Computed values

Calculations on W₅Mo₂C₇ [Cm, No. 8] (+3.6% axial strain along [001] at fixed cross-section) with PBE yield a density of states within about 0.4 eV of the Fermi energy of 0.185 states/eV per atom, an E_strain of 28.89 meV per atom and an applied uniaxial stress (σ > 0 for tension) of 23.41 GPa. Calculations on NbTa₅C₆ [P3̄m1, No. 164] with PBE yield a density of states within about 0.4 eV of the Fermi energy of 0.322 states/eV per atom.